Calculated properties

NiSi (0 1 0) (space group Pmmn), 9.8 Å film by LDA (VWN) => density of states at the Fermi level 0.361 states/eV per atom
MoReS3Se (space group Pm), sheet, 1 layer by PET-OMat-S (machine-learned potential) (remark: doubtful: it includes the strain energy of another functional's geometry) => formation energy -0.57 eV/atom
MoRu₂Ir₂Al₄ (space group P3m1) by DFT (LDA) => density of states within about 0.4 eV of the Fermi level 0.736 states/eV per atom
Li₂HOI (0 0 1) (space group Pnma), 9.9 Å film by SevenNet-l3i5 (machine-learned potential) => surface energy 0.21 J/m2
3R-MoSSe, 2D sheet, 2 layers by DFT (LDA) (remark: doubtful) => ionization energy 4.51 eV
HfMoSi (0 1 0) (space group Pnma), 3.5 Å film by DFT-PBEsol => mean distance to the nearest neighbour 2.466 Å, distance between the film's outermost nuclei 2.071 Å, shortest distance between two atoms 2.255 Å
BSb (space group F-43m), (110) surface, 9.3 Å film by r²SCAN+rVV10 (remark: doubtful) => computed smallest direct gap 1.181 eV
Cu₃AsS₄ (space group Pmn2₁) by PET-OMat-S (machine-learned potential) => formation energy -0.21 eV/atom; vs expt.: formation enthalpy -179 kJ/mol, or -0.2319 eV/atom (enargite, 298.15 K)
ordered ZnS₀.₇₅Se₀.₂₅ (space group P3m1), neutral vacancy on the S sublattice (site 2 of 3), 32-atom cell by DFT-r2SCAN => mean outward shift of the defect site's first shell of neighbours -0.195 Å, largest shift of a host atom 0.597 Å
In2GaP2As (space group P3m1), (11-20) surface, 8.2 Å film by DFT-PBEsol => mean distance to the nearest neighbour 2.455 Å, distance between the film's outermost nuclei 7.059 Å, shortest distance between two atoms 2.351 Å
CoPtGeSi (0 0 1) (space group P2₁), 11.0 Å film by revPBE => work function 4.98 eV
CoAuIn₂Al₂ (112̄0) (space group R3̄m), 8.4 Å film by PET-OMat-S (machine-learned potential) => surface energy 0.95 J/m2